{"compound": "reaction N2H4* → 2 NH2* on Ir(211) precovered with 1.6 hfac per nm²", "system": "1.82 nm² cell, hfac: hexafluoroacetylacetonate", "method": "rev-vdW-DF2", "remark": "this method missed its lab check on clean surfaces' barriers; any barrier to entering the layer is left out", "energy of the activated complex relative to the reactant in the gas phase [eV]": -2.50}